First-principles data

Task: estimate the r²SCAN result for the (100) surface of Y8Ag2Ga (C2/m) (8.4 Å film).
Answer: γ_surf 1.23 J m⁻²

Task: estimate the mBEEF result for RbAuBr₄(001) surface (P2₁/c, monoclinic) (slab thickness = 8.7 Å) (remark: doubtful: it includes the strain energy of another functional's geometry).
Answer: γ_surf 0.09 J m⁻²

Task: estimate the TM result for Pd₂Cu₇(101̄0) surface (P3̄1m, trigonal) (slab thickness = 7.8 Å) (remark: doubtful: it includes the strain energy of another functional's geometry).
Answer: γ_surf 2.15 J m⁻²

Task: estimate the r²SCAN result for CoPt₄(101̄1) surface (R3̄m, rhombohedral) (slab thickness = 9.4 Å) (remark: doubtful).
Answer: γ_surf 2.00 J m⁻²

Q: What does WC give for the (100) surface of MgPdGa (I4mm) (4.9 Å film) (remark: doubtful: it includes the strain energy of another functional's geometry)?
A: The γ_surf is 1.52 J m⁻².

Q: What does HISS give for the (11-20) surface of ScTe (P63/mmc) (4.1 Å film) (remark: doubtful: it includes the strain energy of another functional's geometry)?
A: The γ_surf is 0.40 J m⁻².

Task: estimate the PET-OMAD-S (machine-learned potential) result for the (010) surface of NbW3Mo8 (Cmmm) (4.7 Å film).
Answer: γ_surf 3.79 J m⁻²

Task: estimate the PBEsol result for the (11-20) surface of InGa3N2As2 (R3m) (5.4 Å film).
Answer: γ_surf 0.36 J m⁻²

Task: estimate the HSE06 result for Ti₂ZnN(101̄0) surface (P6₃/mmc, hexagonal) (slab thickness = 10.3 Å) (remark: doubtful: it includes the strain energy of another functional's geometry).
Answer: γ_surf 2.44 J m⁻²

Q: What does SOGGA give for RbMgSbBr₆(112̄0) surface (P312, trigonal) (slab thickness = 14.1 Å) (remark: doubtful: it includes the strain energy of another functional's geometry)?
A: The γ_surf is 0.15 J m⁻².

Task: estimate the PET-OMat-S (machine-learned potential) result for Rb₂Cu₂HfTe₄(110) surface (C2/m, monoclinic) (slab thickness = 11.9 Å).
Answer: γ_surf 0.20 J m⁻²

Task: estimate the PBEsol result for Ru₂CoNiAl₄(100) surface (I4/mmm, tetragonal) (slab thickness = 4.2 Å).
Answer: γ_surf 2.45 J m⁻²

Task: estimate the HSE06 result for RuFeIrSi(110) surface (F4̄3m, cubic) (slab thickness = 8.3 Å) (remark: doubtful: it includes the strain energy of another functional's geometry).
Answer: γ_surf 2.18 J m⁻²

Task: estimate the r²SCAN result for LaPtBN(100) surface (P4/nmm, tetragonal) (slab thickness = 3.8 Å).
Answer: γ_surf 1.43 J m⁻²

Q: What does r2SCAN+SOC give for ZrTa₂Ir₂Ga₂(101̄1) surface (R3̄m, rhombohedral) (slab thickness = 3.7 Å) (remark: doubtful: it includes the strain energy of another functional's geometry)?
A: The γ_surf is 2.24 J m⁻².

Q: What does r²SCAN give for CaScHf₂N₄(110) surface (Imma, orthorhombic) (slab thickness = 4.6 Å)?
A: The γ_surf is 1.34 J m⁻².